Calculated properties

Fe-Pt-Ni compound Fe₂PtNi₉ [P4/mmm], +4.5% (100) biaxial strain; revTPSS; total magnetic moment per atom: 0.97 μB/atom
titanium vanadium sulfide (TiVS₄) [P3̄m1]; r²SCAN; total magnetic moment per atom: 0.16 μB/atom
Fe2PBr [R-3m]; LDA; total magnetic moment per atom: 0.48 μB/atom
rhombohedral BiFeO3 [R3c], -0.75% biaxial strain in the (0001) plane; HSE; total magnetic moment per atom: 0.00 μB/atom; vs observed: BiFeO3 (perovskite): saturation moment per atom = 0.01 μB (in a saturating field, 5 K, weak ferromagnetism of canted antiferromagnet, epitaxial film, SQUID magnetometry)
MnZrO₂Br₂ [Pmm2]; vdW-DF-cx; total magnetic moment per atom: 0.00 μB/atom
potassium nickel tin oxide (K₂Ni₂Sn₂O₇) [P3̄1m]; r²SCAN; total magnetic moment per atom: 0.31 μB/atom
TiMoS₂Te₂ [P6̄m2], -1.5% (0001) biaxial strain; LDA; total magnetic moment per atom: 0.00 μB/atom
vanadium tungsten molybdenum sulfide (V₂WMoS₈) [P6̄m2]; r²SCAN; total magnetic moment per atom: 0.16 μB/atom
Co₃AlB₆O₁₅ [R3]; r²SCAN; total magnetic moment per atom: 0.00 μB/atom
YMn3V3Ge6 [P6mm]; r²SCAN; total magnetic moment per atom: 0.57 μB/atom
α′-NaV₂O₅, starting from the Pmmn structure; GGA-PBEsol; total magnetic moment per atom: 0.12 μB/atom
VSSe [P3m1], on the lattice of NbSSe; PBE+D3(BJ); total magnetic moment per atom: 0.27 μB/atom